- TaSiC2 in R3m, neutral Ta vacancy, 28-atom host supercell: GGA-PBEsol (remark: doubtful: the average over energy may be far from the value at the Fermi level itself, and can even change the other way) mean density of states in a window of roughly ±0.4 eV centred on EF 0.257 states/eV per atom
- intermetallic YPdGa2Al4 in P4/mmm, neutral Ga self-interstitial, 32-atom host supercell: MS1 mean density of states in a window of roughly ±0.4 eV centred on EF 0.245 states/eV per atom
- intermetallic Ag3Al5 in P2/m, neutral Ag vacancy (next to 6 Ag and 6 Al), 32-atom host supercell: r2SCAN+rVV10 mean density of states in a window of roughly ±0.4 eV centred on EF 0.296 states/eV per atom
- YScFe2CGe2 in Cm: DFT-LDA mean density of states in a window of roughly ±0.4 eV centred on EF 0.561 states/eV per atom
- ruthenium aluminum boride Ru4Al3B2 in P4/mmm: HSE12s mean density of states in a window of roughly ±0.4 eV centred on EF 0.168 states/eV per atom
- Ti3Ni2Si4 in C2/m, Ag substituting for Ni, 1 in 8: DFT-LDA mean density of states in a window of roughly ±0.4 eV centred on EF 0.536 states/eV per atom
- intermetallic Hf2V3Fe in R-3m: SOGGA mean density of states in a window of roughly ±0.4 eV centred on EF 1.016 states/eV per atom
- AlSi2O6 in C222, Ge on the Al site, 1 out of 4: DFT-LDA mean density of states in a window of roughly ±0.4 eV centred on EF 0.536 states/eV per atom
- MgCu4Sn-type Ni4LaMg, Zn on the Mg site, 1 out of 4: GGA-PBEsol mean density of states in a window of roughly ±0.4 eV centred on EF 0.853 states/eV per atom
- molybdenum germanide Mo5Ge3 in C2/c, Re on the Mo site (6-fold site), 1 out of 20: HSE (remark: doubtful: the cell isn't fully relaxed) mean density of states in a window of roughly ±0.4 eV centred on EF 0.518 states/eV per atom
- TaNb14Mo in P4/mmm: GGA-PBEsol mean density of states in a window of roughly ±0.4 eV centred on EF 1.333 states/eV per atom
- intermetallic Mg2ScCu in C2/m: GGA-PBEsol mean density of states in a window of roughly ±0.4 eV centred on EF 0.676 states/eV per atom
- intermetallic HfZrMoZn in P4mm: r2SCAN+SOC mean density of states in a window of roughly ±0.4 eV centred on EF 0.824 states/eV per atom
- intermetallic W4Ni9 in R-3m: GGA-PBEsol mean density of states in a window of roughly ±0.4 eV centred on EF 1.159 states/eV per atom, Hill-averaged shear modulus GH 109.2 GPa, polycrystalline Young's modulus (Hill) 290.1 GPa, elastic stiffness constant C11 441.5 GPa, elastic stiffness constant C12 220.7 GPa, elastic stiffness constant C13 174.5 GPa
- intermetallic MnFe2Co4Pd2 in P3m1, Ga on the Co site (next to 9 Co and 3 Pd), Ga doping level: 25%: GGA-PBEsol mean density of states in a window of roughly ±0.4 eV centred on EF 1.094 states/eV per atom, spin polarization near EF -28.60 %, net magnetic moment of the simulation cell (spin only) 12.22 μB, maximum local spin moment 2.793 μB
- Al5N4P in I-4m2, neutral antisite P on the N sublattice (site 1 of 2), 50-atom host supercell: HSE mean density of states in a window of roughly ±0.4 eV centred on EF 0.017 states/eV per atom
- NiCuS4, sheet: r2SCAN+rVV10 mean density of states in a window of roughly ±0.4 eV centred on EF 0.392 states/eV per atom
- Sr2Au3Zn4Al in P-4m2, neutral Au interstitial, 30-atom cell: HSE mean density of states in a window of roughly ±0.4 eV centred on EF 0.370 states/eV per atom
- intermetallic CdAg5Al10 in Cm, large pair separation: DFT-LDA mean density of states in a window of roughly ±0.4 eV centred on EF 0.341 states/eV per atom
- YbAs in Fm-3m, La substituting for Yb, 1 in 16: r²SCAN (remark: doubtful) mean density of states in a window of roughly ±0.4 eV centred on EF 4.885 states/eV per atom
- Ni2Pt2Al3Si5 in Fmm2: r²SCAN (remark: doubtful) mean density of states in a window of roughly ±0.4 eV centred on EF 0.237 states/eV per atom
- V5Cu in P2/m: HSE mean density of states in a window of roughly ±0.4 eV centred on EF 0.685 states/eV per atom
- palladium indium arsenide Pd3InAs in P1, Hg on the In site (site 1 of 2), 1 out of 6: GGA-PBEsol mean density of states in a window of roughly ±0.4 eV centred on EF 0.396 states/eV per atom
- Hf3Ta2NbN6 in P3m1, neutral Nb-on-Hf antisite (site 2 of 3), 48-atom cell: GGA-PBEsol mean density of states in a window of roughly ±0.4 eV centred on EF 0.293 states/eV per atom